Simulation summary

InGaZnO$_{4}$ (amorphous, initially bare) after HF adsorption to a surface coverage of 12.0 per square nanometer, lateral cell area of 1.16 nm² by r²SCAN+rVV10 (remark: a rebuilt layer, which a real surface needn't reach; from a provisional projection; one patch of a glass that a learned potential made) -> arithmetic mean of the F-Ga ICOHP over added F atoms bonded to 1 Ga -6.18 eV, average covalent bond order ICOBI between F and Ga for newly added F bonded to 1 Ga 0.55
α-cristobalite SiO2(101) with 4.9 F per nm², etch step (*O)3SiF + HF(g) + H2O(g) → (*O)2SiF2 + *OH + H2O(g) (HF breaking the Si-O back bond, with H2O as the proton's relay), 1.63 nm² cell by rev-vdW-DF2//r²SCAN+rVV10 (remark: r2SCAN+rVV10 missed its lab check on barriers; a better way to the gas may need less; a lower path may exist) -> max(E$_{later}$ − E$_{earlier}$) over all pairs of states on the reaction pathway, desorption included 1.04 eV